{"compound": "periodobenzene (C6I6)", "space_group": "P21/c", "method": "rVV10", "mh* (harmonic average over directions) [mₑ]": 1.343}
{"compound": "InAl2As2Sb", "space_group": "Cm", "method": "mBEEF", "mh* (harmonic average over directions) [mₑ]": 0.193}
{"compound": "In2GaYN4", "space_group": "Amm2", "method": "GGA-PBEsol", "remark": "doubtful: the gap is so narrow that the bands may be inverted", "mh* (harmonic average over directions) [mₑ]": 1.096}
{"compound": "magnesium carbodiimide (MgCN2)", "space_group": "R-3m", "method": "rev-vdW-DF2", "mh* (harmonic average over directions) [mₑ]": 1.193}
{"compound": "Pb2Cd3Se3Te2", "space_group": "R3m", "method": "GGA-PBEsol", "mh* (harmonic average over directions) [mₑ]": 0.537}
{"compound": "C6H12Te2", "space_group": "P-1", "method": "rVV10", "mh* (harmonic average over directions) [mₑ]": 1.798}
{"compound": "C4H5Br3O3", "space_group": "P-1", "system": "under an applied pressure of 6 GPa", "method": "rVV10", "remark": "doubtful", "mh* (harmonic average over directions) [mₑ]": 2.029}
{"compound": "In2Ga3P4As", "space_group": "Cm", "system": "under an applied pressure of 2 GPa", "method": "r²SCAN", "mh* (harmonic average over directions) [mₑ]": 0.213}
{"compound": "C26H12Se8", "space_group": "P-1", "system": "same cell size and shape as C26H12S8", "method": "HSE06+D3(BJ)", "remark": "doubtful", "mh* (harmonic average over directions) [mₑ]": 0.845}
{"compound": "CdBe4S3Te2", "space_group": "Imm2", "system": "+1.12% shear strain between [001] and [100]", "method": "GGA-PBEsol", "mh* (harmonic average over directions) [mₑ]": 0.433, "E_strain [meV atom⁻¹]": 0.352, "shear component of the stress tensor [GPa]": 0.530}
{"compound": "Rb4KNaBi2", "space_group": "P-6m2", "method": "HLE17", "remark": "doubtful", "mh* (harmonic average over directions) [mₑ]": 1.547}
{"compound": "CaZrN2", "space_group": "R-3m", "method": "GGA-PBEsol", "mh* (harmonic average over directions) [mₑ]": 0.398, "G_VRH [GPa]": 132.6, "Young's modulus (Voigt–Reuss–Hill average) [GPa]": 317.7, "C11 [GPa]": 378.0, "C12 [GPa]": 88.02}
{"compound": "Sn2GeSi5", "space_group": "Amm2", "method": "rSCAN", "mh* (harmonic average over directions) [mₑ]": 0.144}
{"compound": "HfZrS3Se", "space_group": "Cm", "method": "rev-vdW-DF2", "mh* (harmonic average over directions) [mₑ]": 0.410}
{"compound": "Pb2Mg6Se4Te3S", "space_group": "Fmm2", "method": "r²SCAN", "remark": "doubtful", "mh* (harmonic average over directions) [mₑ]": 2.045}
{"compound": "Zn4P6N12S", "space_group": "I-43m", "system": "uniaxial ε_[111] = -4.5%, ε⊥ = 0", "method": "HSE", "remark": "doubtful", "mh* (harmonic average over directions) [mₑ]": 1.819}
{"compound": "CaFeAs2O6", "space_group": "R3", "method": "GGA-PBEsol", "remark": "doubtful: the gap is so narrow that the bands may be inverted", "mh* (harmonic average over directions) [mₑ]": 2.320}
{"compound": "C7H11NO4", "space_group": "P21", "system": "under an applied pressure of 1 GPa", "method": "LDA", "mh* (harmonic average over directions) [mₑ]": 3.191}
{"compound": "C6H4F8N2O6", "space_group": "P-1", "method": "r2SCAN+D3(BJ)", "remark": "doubtful", "mh* (harmonic average over directions) [mₑ]": 5.846}
{"compound": "calcium indium sulfide (CaIn2S4)", "space_group": "R3m", "method": "LDA", "mh* (harmonic average over directions) [mₑ]": 1.494}
{"compound": "Ga2Se2Te", "space_group": "I41md", "system": "biaxially strained by +1% in the (100) plane", "method": "MS2", "mh* (harmonic average over directions) [mₑ]": 0.491, "E_strain [meV atom⁻¹]": 0.822, "average of the two in-plane principal stresses (tension taken as positive) [GPa]": 0.534}
{"compound": "ZnInPTe", "space_group": "R3m", "method": "GGA-PBEsol", "mh* (harmonic average over directions) [mₑ]": 0.142}
{"compound": "V2MoO8", "space_group": "Cmm2", "method": "GGA-PBEsol", "mh* (harmonic average over directions) [mₑ]": 1.880, "50th-percentile optical transition energy [eV]": 4.269}
{"compound": "C4H12I4N2", "space_group": "P-1", "system": "at 9 GPa", "method": "r2SCAN+D3(BJ)", "mh* (harmonic average over directions) [mₑ]": 1.211}
{"compound": "Ta2MoO8", "space_group": "Cmm2", "method": "v2-sregTM", "mh* (harmonic average over directions) [mₑ]": 2.413, "50th-percentile optical transition energy [eV]": 5.279}
{"compound": "Cs2HfCl4Br2", "space_group": "C2/m", "method": "GGA-PBEsol", "remark": "doubtful", "mh* (harmonic average over directions) [mₑ]": 2.582}
{"compound": "In3GaAl3P7", "space_group": "R3m", "method": "GGA-PBEsol", "mh* (harmonic average over directions) [mₑ]": 0.279}
{"compound": "δ-oxovanadium(V) phosphate", "system": "[001] axis strained uniaxially by +2%", "method": "WC", "remark": "doubtful", "mh* (harmonic average over directions) [mₑ]": 7.090}
{"compound": "Sn4TeS7", "space_group": "P3m1", "method": "r2SCAN-L", "mh* (harmonic average over directions) [mₑ]": 0.566}
{"compound": "TiSn3O8", "space_group": "Immm", "system": "-2% biaxial strain in the (001) plane", "method": "r²SCAN", "mh* (harmonic average over directions) [mₑ]": 1.510, "E_strain [meV atom⁻¹]": 18.37, "average of the two in-plane principal stresses (tension taken as positive) [GPa]": -12.59}
{"compound": "SrYF5", "space_group": "C2/c", "method": "BLYP", "mh* (harmonic average over directions) [mₑ]": 2.453}
{"compound": "Be4FeSi", "space_group": "F-43m", "method": "r²SCAN", "mh* (harmonic average over directions) [mₑ]": 1.606, "G_VRH [GPa]": 174.3, "Young's modulus (Voigt–Reuss–Hill average) [GPa]": 398.2, "C11 [GPa]": 452.2, "C12 [GPa]": 52.16}